1. Si2N2O (Cmc21), Co on Si's site, charge 0, spin 5/2, about C1 symmetry, nucleus: N with 2 Si at 1.70 to 1.71 Å and 1 Co at 1.83 Å, 1.83 Å from the atom with the most spin: r²SCAN on HSE06 geometries (remark: in a test radical the isotropic part was over 25% off the all-electron value) ¹⁴N isotropic hyperfine coupling constant 10.5 MHz, ¹⁴N dipolar HFCC A_dip (A∥ = A_iso + 2A_dip) -1.90 MHz
2. alpha-Al2O3 (R-3c), N on O's site next to Zr on Al's site, charge +1, spin 1/2, about C1 symmetry, nucleus: O with 4 Al at 1.86 to 1.98 Å, 2.66 Å from the atom with the most spin: hybrid DFT (HSE06) integrated p spin density inside the atomic PAW sphere 0.017 electrons
3. amorphous Ga2O3, O atom (bonded to 3 Ga; 3.59 Å from the defect) (the higher in coupling of 2 such) at interstitial H (charge -1; as a hydroxyl; nearest metals Ga at 2.4 Å, Ga at 2.5 Å, Ga at 2.7 Å, Ga at 2.9 Å and Ga at 3.2 Å): DFT (r2SCAN) (remark: such values missed their lab check; a learned potential made the glass; metals trap two of the electrons; includes a lasting rearrangement of the glass) ¹⁷O C_Q 3.31 MHz, ηQ 0.17
4. gaseous GeH3(SMe), name: (methanethiolato)germane: binary-encounter-Bethe (BEB) theory on G0W0 levels//ωB97X-D3(BJ) (remark: this method missed its lab check) σ_max (total electron-impact ionization) 12.1 Å²
5. zinc-blende GaP (F-43m), interstitial As, charge -1: DFT-PBEsol (remark: from a small supercell, whose images affect the defect strongly) d(As–Ga) for the 3rd nearest Ga atom 2.81 Å, As–Ga stretching force constant for the 3rd nearest Ga atom 1.8 eV/Å², interatomic distance r_As–P (2nd nearest P) 2.94 Å, As–P stretching force constant for the 2nd nearest P atom 1.5 eV/Å², d(As–P) for the 3rd nearest P atom 3.12 Å, As–P stretching force constant for the 3rd nearest P atom 1.3 eV/Å²
6. bare Nb(110), ordered monolayer of the carboxylic acid C11H5F17O2 (R-COOH → RCOO* + ½ H2, R = 1H,1H,2H,2H-perfluorodecyl), 3.26 molecules per nm², 1 per cell: r²SCAN+rVV10 on rev-vdW-DF2 geometries (remark: not checked against measurements) φ (uncoated substrate) 4.67 eV
7. amorphous In-Mg-Zn oxide (In:Mg:Zn = 3:1:2): TASK (remark: a learned potential made the glass; not checked against measurements) mean m*e (electron effective mass) 0.287 m₀
8. otherwise H-terminated Ge(001)-(2×1), reaction BCl2* + H* → BCl* + HCl(g) (elimination from an adsorbed fragment; the group's Cl leaves with the other site's H, and its B atom bonds to that site) at neighbouring atoms of two dimers in one row (Ge-BCl2 and Ge-H), 2.56 nm² cell: transition-state theory on ωB97M-V//r²SCAN+rVV10 (remark: not checked against measurements; a higher saddle may lie on the way) log10 of the rate constant in s⁻¹ at 300 °C -14.0, log10 of the rate constant in s⁻¹ at 400 °C -9.9, log10 of the rate constant in s⁻¹ at 500 °C -6.9
9. elementary step AlH(CH3)2* ⟶ AlH(CH3)* + CH3* on Al3Ta(110) (Al termination) precovered with 3.6 N(CH3)2/nm², 1.4 nm² cell: rev-vdW-DF2 (remark: this method missed its lab check on clean surfaces' barriers; the layer rearranges into a higher form than its reference, and a lower one may exist; any barrier to entering the layer is left out; only an estimate, as no saddle converged) apparent activation energy relative to the gas-phase reactant -0.83 eV
10. titanium silicide (TiSi2) (No. 63), vacancy-mediated migration of Ni, on Ti's site, paired with a vacancy of Ti, axes a < c < b: DFT (r2SCAN) (remark: not checked against measurements; activation energies built on it missed their lab check) diffusion barrier along [100] 3.87 eV, in-plane (010) migration barrier, upper bound 4.26 eV, upper-bound activation energy for migration in three dimensions 5.71 eV, E_saddle,max (solute hops) − E_min (solute–vacancy pair) 3.87 eV
11. otherwise H-covered Si(110), band of the bend of SiH bonded to three Si (2 modes per cell) at the reacting site after the step Ge2H6(g) → Ge2H5* + H* (at two bonded surface atoms (bare Si and bare Si)), 1.3 nm² cell: r²SCAN+rVV10 (remark: the product may have lower forms) fraction of the band's vibrational character from the assigned motion 76 %
12. Mo(N(CH3)2)3 adsorbed on Mo(321) precovered with 7.2 C per nm², 1.67 nm² cell: rev-vdW-DF2 (remark: this method missed its lab check on clean surfaces; the surface itself rearranges) formation energy (reference phases: Mo(s), CH4(g), NH3(g), H2(g)) 2.20 eV, change in adsorption energy relative to the clean surface (positive = weaker binding) -0.42 eV
13. TaSi2 (P6222), Os on Si's site, rich limits set by the pure elements or spontaneous vacancies, ignoring other compounds: RPBE on r²SCAN geometries (remark: not checked against measurements) heat of solution of bulk osmium at the Ta-rich limit 1.12 eV, heat of solution of bulk osmium at the Si-rich limit 1.79 eV
14. adsorbed N atom on Rh(111) in the presence of preadsorbed ethylcyclopentadienyl (1.9 nm⁻²), 1.57 nm² cell: r²SCAN+rVV10//rev-vdW-DF2 (remark: the same calculation in rev-vdW-DF2 missed its lab check on clean surfaces; the slab's lower magnetic state isn't used) ΔEf [NH3(g)/H2(g) reference] 0.42 eV
15. gaseous SbH(NHtBu), name: (tert-butylamido)hydridoantimony: ωB97M-V//ωB97X-D3(BJ) (remark: not checked against measurements) first adiabatic ionization energy 6.74 eV
16. Al(dmap)(CH3)* → Al(CH3)* + dmap* on the Al-terminated NiAl(100) surface, dmap: 1-dimethylamino-2-propoxide: rev-vdW-DF2 (remark: the barrier may be far too high, as the path may not begin at the reactant's lowest pose; DFT didn't follow the whole path) stretched Al-O bond length in the TS geometry (bond breaking) 2.63 Å, absolute value of the transition-state imaginary frequency, frozen slab 126 cm⁻¹, ZPE correction to Ea,fwd -0.04 eV
17. bare GeO2(110) in the rutile structure, ordered monolayer of the carboxylic acid C19H38O2 (R-COOH → RCOO* + H*, R = octadecyl, H* on a surface anion), 4.2 molecules per nm², 3 per cell: rev-vdW-DF2 (remark: not checked against measurements; sensitive to the slab's thickness) reaction energy per molecule relative to the uncoated surface and gas-phase molecules (negative = favorable) -3.15 eV, grafting energy per unit area from the vapour onto the ungrafted surface (negative = favourable) -13.3 eV/nm²
18. an extra W atom in amorphous TiB2, relaxed from the largest voids, mean over sites: RPBE on r²SCAN geometries (remark: the same calculation in r2SCAN missed its lab check; a learned potential made the glass; the glass settled further at some sites; single hops understate the barrier to diffusion) lowest single-hop migration barrier 2.39 eV
19. a-In–Ga–Zn–O with cation ratio In:Ga:Zn = 5:1:6, O atom (bonded to 1 In, 1 Ga and 2 Zn at 1.88 to 2.17 Å), defect-free, quenched sample 5: LAK on r²SCAN geometries (remark: such values missed their lab check; a learned potential made the glass) ¹⁷O C_Q -1.71 MHz
20. the aqueous equilibrium [Cr(C2H3O2)(H2O)5]²⁺ + C2H3O2⁻ ⇌ [Cr(C2H3O2)2(H2O)4]⁺ + H2O, ligand, in any protonation state: acetate: r²SCAN-D4/SMD//B3LYP-D4 with no outer waters (remark: the same calculation in ωB97M-V/SMD missed its lab check; the method's mean absolute error on like measurements is 10.1 log units) log10 of the association constant at 25 °C 13.1
21. Q³ α-cristobalite SiO2(101) surface (4.9 SiOH nm⁻²), band of the symmetric Mo-Cl stretch of Cl bonded to Mo (one mode per cell) at the reacting site after the step O-MoCl4* + N2H4 → O-MoCl3(NHNH2)* + HCl (earlier: MoCl5 binds at O-H and loses Cl as HCl), 1.6 nm² cell: DFT-PBEsol (remark: such values missed their lab check in r2SCAN+rVV10; the product may have lower forms; less sure, as it couples to atoms that were held) harmonic frequency ω 386 cm⁻¹
22. interstitial H near the interface of amorphous Al2O3 on amorphous SiO2, 3.6 Å into the amorphous SiO2 from interface 1, bonded to 1 O at charge +1, bonded to 1 Si at charge -1: hybrid DFT (HSE06) (remark: one site in one model; its depth differs with its charge) M_tot (spin) for charge state +1 0.00 μ_B, distance from the H atom to its nearest bonded neighbor, O, in the +1 charge state 0.994 Å, IAO atomic charge of H for the defect in charge state +1 0.40 e
23. InGaZnO4 in the amorphous state, one Kr atom, at one cell's lowest site, centred 1.2 Å from the nearest atom of the undisturbed glass, closest contact Kr to O 2.70 Å: r²SCAN on r²SCAN+rVV10 geometries (remark: not checked against measurements; a learned potential made the glass; bonds of the glass change) E(host + dissolved gas) − E(host) − E(free gas) 2.24 eV
24. molybdenum interstitial in amorphous SrTiO3, charge +4, mean over cells: DFT (r2SCAN) (remark: a learned potential made the glass) Mo Bader charge, initial configuration of migration 2.27 e, M_tot (initial state of migration) 2 μ_B, first-neighbor distance of Mo at the starting point of the migration path 1.91 Å, strain energy of the glass in the initial state of migration 9.32 eV
25. the gas-phase protolysis SiCl(CH3)3 + HBr → SiBrCl(CH3)2 + CH4: transition-state theory with Eckart tunneling on r²SCAN-D4//ωB97X-D3(BJ) (remark: the same calculation in ωB97M-V missed its lab check on rates) log10(k∞/cm³ molecule⁻¹ s⁻¹) at 100 °C -31.9, log10(k∞/cm³ molecule⁻¹ s⁻¹) at 200 °C -28.0, log10(k∞/cm³ molecule⁻¹ s⁻¹) at 300 °C -25.4, log10(k∞/cm³ molecule⁻¹ s⁻¹) at 400 °C -23.6
26. Al(001)/BaTiO3(001)/SrRuO3(001) capacitor, listed top to bottom, with SrO-ended SrRuO3 and tetragonal P4mm BaTiO3, in short circuit, 17 cation planes thick, ending in TiO2, cubic perovskite SrRuO3 and fcc Al strained to fit the film, abrupt single-domain model, polarized away from the top interface: HSE06 band edges on the r²SCAN+rVV10 line-up (remark: this method missed its lab check; an electrode reconstructed; sensitive to spin; carriers spilled into the film in r2SCAN+rVV10, so barriers and fields reflect a pinned band edge, not the interface) electron Schottky barrier height with polarization pointing away from the interface 0.10 eV, EC − EF at the interface that the polarisation points towards 0.50 eV, hole SBH at the interface on the tail side of the polarization vector 3.24 eV, hole Schottky barrier height with polarization pointing toward the interface 2.84 eV
27. 4H-SiC(000-1), with one H on each top C atom, after adsorbing 4.1 H per nm², 0.98 nm² cell: rev-vdW-DF2//r²SCAN+rVV10 (remark: a rebuilt layer, which a real surface needn't reach; on the hexagonally stacked one of this polytype's two terraces; r2SCAN+rVV10 missed its lab check on level shifts) shift of the vacuum level from the unmodified surface, relative to the potential deep in the slab 0.43 eV
28. otherwise H-covered GaN(000-1), reaction SiH3* + H* → SiH4(g) (recombinative desorption) at two neighbouring top atoms (N-SiH3 and N-H), H on three top atoms in four, 1.05 nm² cell: HSE06-D3(BJ)//r²SCAN+rVV10 (remark: not checked against measurements) ΔE_rxn (separated products) 5.66 eV
29. HfSiO4 (I41/amd), Ni on Hf's site: DFT (r2SCAN) nearest-neighbor Ni-O distance (charge state -3) 2.14 Å, displacement of Ni from the lattice site in charge state -3 0.02 Å
30. molybdenum silicide (Mo3Si) (No. 223), free-standing 0.74 nm thick (111) film, 11 atomic layers, both faces Si-terminated, 300 K, current along [10-1]: DFT (r2SCAN) (remark: not checked against measurements) width-normalized ballistic conductance at ΔEF = -0.2 eV 3.79 G₀/nm, width-normalized ballistic conductance at ΔEF = -0.1 eV 3.24 G₀/nm, width-normalized ballistic conductance at ΔEF = +0.1 eV 2.01 G₀/nm, width-normalized ballistic conductance at ΔEF = +0.2 eV 1.91 G₀/nm
31. a-In–Ga–Zn–O with cation ratio In:Ga:Zn = 2:3:1, O atom (bonded to 1 In and 2 Ga; to 2 In and 2 Ga without the defect; 2.82 Å from the defect) at an O vacancy holding two H (charge +2; as one H on metal and a hydroxyl; the missing O was bonded to 1 In and 2 Ga; nearest metals Ga at 1.8 Å, In at 2.2 Å, Ga at 2.5 Å, Ga at 3.4 Å and Ga at 3.8 Å): DFT (r2SCAN) (remark: such values missed their lab check; a learned potential made the glass; the sign means little, as η is near 1) ¹⁷O C_Q 5.23 MHz, ηQ 0.94
32. amorphous HfO2 surface with OH at an areal density of 6.7 nm⁻², Cl atom (bonded to Nb, and to Hf of the surface) of intact adsorbed NbCl5, coverage 0.84 per nm²: r²SCAN+rVV10 (remark: one small patch, and a learned potential made the glass; a bond of the surface opens) Cl-Nb bond distance 2.65 Å, bond length between adsorbate Cl and surface Hf 2.63 Å, height z (z = 0 at the top heavy atom of the adsorbate-free surface) 1.0 Å